r2SCAN meta-GGA gives a-Te78As22 a zero-frequency dielectric constant of 25.836.
r2SCAN meta-GGA predicts that a-Te83In17 has a zero-frequency dielectric constant of 31.465.
r2SCAN meta-GGA gives a-Bi2O3-WO3 (46 mol% Bi2O3, balance WO3) (remark: a learned potential made the glass) a zero-frequency dielectric constant of 20.801.
r2SCAN meta-GGA gives a-S62Sb38 a zero-frequency dielectric constant of 15.739.
r2SCAN meta-GGA gives a-Te82Sb10Se8 a zero-frequency dielectric constant of 40.833.
r2SCAN meta-GGA predicts that amorphous Bi70Ta30 oxide (remark: a learned potential made the glass) has a zero-frequency dielectric constant of 30.680.
r2SCAN meta-GGA gives a-Se63Sb37 a zero-frequency dielectric constant of 24.550.
r2SCAN meta-GGA predicts that a-Se28Te28Sb24S20 has a zero-frequency dielectric constant of 22.476.
r2SCAN meta-GGA gives a-Te89In11 a zero-frequency dielectric constant of 33.406.
r2SCAN meta-GGA predicts that a-Se60Te32Ge8 has a zero-frequency dielectric constant of 14.113.
r2SCAN meta-GGA gives a-Te81In19 a zero-frequency dielectric constant of 29.492.
r2SCAN meta-GGA predicts that a-Si0.7N0.3 (ρ = 2.268 g/cm³) (remark: a learned potential made the glass) has a zero-frequency dielectric constant of 12.547.
r2SCAN meta-GGA gives a-Te64As21Se15 a zero-frequency dielectric constant of 20.178.
r2SCAN meta-GGA predicts that a-SiO2-Bi2O3-TiO2-TeO2 (32.2 mol% SiO2, 22.2 mol% TiO2 and 11.1 mol% Bi2O3, balance TeO2) (remark: a learned potential made the glass) has a zero-frequency dielectric constant of 15.798.
r2SCAN meta-GGA predicts that a-Te55S35Ga10 has a zero-frequency dielectric constant of 18.685.
r2SCAN meta-GGA predicts that amorphous As8Se64Te28 has a zero-frequency dielectric constant of 14.435.
r2SCAN meta-GGA gives a-Se64Sb14Te13S9 a zero-frequency dielectric constant of 13.685.
r2SCAN meta-GGA predicts that amorphous Bi2O3/Ga2O3-doped SiO2 (16.1 mol% Bi2O3 and 8.1 mol% Ga2O3) (remark: a learned potential made the glass) has a zero-frequency dielectric constant of 9.053.
r2SCAN meta-GGA gives a-Se67Ga24Sb9 a zero-frequency dielectric constant of 15.176.
r2SCAN meta-GGA predicts that a-Te69Sb16Se15 has a zero-frequency dielectric constant of 30.783.
r2SCAN meta-GGA predicts that a-Te76Sb18Se6 has a zero-frequency dielectric constant of 37.808.
r2SCAN meta-GGA predicts that a-Te66Se29Ge5 has a zero-frequency dielectric constant of 21.680.
r2SCAN meta-GGA predicts that a-Bi2O3-TiO2-ZnO (37 mol% TiO2 and 26 mol% ZnO, balance Bi2O3) (remark: a learned potential made the glass) has a zero-frequency dielectric constant of 28.245.
r2SCAN meta-GGA gives a-Al2O3-Bi2O3-GeO2-TeO2 (20.4 mol% Al2O3, 14.5 mol% GeO2 and 11.2 mol% Bi2O3, balance TeO2) (remark: a learned potential made the glass) a zero-frequency dielectric constant of 14.334.